* N dangling bond (backed by two Si) near the interface of SiO2 on Si3N4 (model 2), 1.6 Å into the amorphous Si3N4 from interface 2: HISS (remark: one site in one model; the same calculation in HSE06 missed its lab check) transition level above valence band of amorphous Si3N4 (0/-1) 1.64 eV